Formula, Symmetry, System, Method, Remark, Result
Fe2Co, I4/mmm, at 8 GPa, DFT-r2SCAN, -, theoretical electronic band gap 0.00 eV
monoclinic Ti7MnGe4, C2/m, +0.8% biaxial strain parallel to (001), DFT-PBEsol, without LO-TO splitting, top zone-centre optical mode 361 cm^-1
aluminium arsenide, -, +0.75% biaxial strain parallel to (001), PET-OMat-S (machine-learned potential), -, total energy per atom referenced to zero strain 0.821 meV atom⁻¹; mean in-plane normal stress in the tension-positive convention 0.764 GPa
rhombohedral Sr2LaTaO6, R-3, -, HSE06+BSE, doubtful, electron–hole binding energy of the lowest direct excitonic state 0.778 eV; lowest dipole-allowed exciton energy 4.851 eV; index of refraction at 589 nm (excitons included) 2.135
Ag2ZnI4, I-4, -, SevenNet-0 (machine-learned potential), -, bulk elastic modulus 12 GPa
tetragonal barium titanium selenide, P4mm, -, HISS, -, V/N 25.7 A^3/atom
monoclinic Ba4SbAs3O14, C2/m, -, DFT-r2SCAN, doubtful: the cell and its end members may not have kept one structure, "E_mix (ref. Ba2Sb2O7 and Ba2As2O7, both Imma) -15.48 meV atom⁻¹"
orthorhombic La2AgMg, Amm2, -, vdW-DF, doubtful: it relaxed to a cell whose proportions differ from the given one's by over 8%, ΔEf -0.15 eV atom⁻¹
tetragonal MgAu2Al, P4/mmm, -, DFT-PBEsol, -, "ρ0λ averaged over transport directions 9.681 10⁻¹⁶ Ω m²; bulk resistivity × MFP, basal plane 8.721 10⁻¹⁶ Ω m²; ρλ figure of merit for c-axis transport 12.41 10⁻¹⁶ Ω m²; isotropic Poisson ratio (VRH) 0.363; longitudinal sound velocity vl (polycrystalline) 3.732 km s⁻¹; speed of sound (shear waves, polycrystal) 1.733 km s⁻¹"
hexagonal La2PdCuGe2, P-6m2, under an applied pressure of 6 GPa, DFT-HSE06, -, average DOS within approximately ±0.2 eV of the Fermi level 0.443 states/eV per atom
tetragonal Hf2TiAl, P4/mmm, -, DFT-PBEsol, -, elastic stiffness coefficient c13 86.75 GPa; elastic stiffness coefficient c33 177.4 GPa; elastic stiffness coefficient c44 95.01 GPa; direction-averaged Drude plasma frequency 3.509 eV; ωp (basal plane) 3.561 eV; intraband plasma frequency ωp (E ∥ c) 3.402 eV
monoclinic Cu2ZnIn2Se3S2, Cm, -, evGW0@r2SCAN, -, theoretical electronic band gap 0.59 eV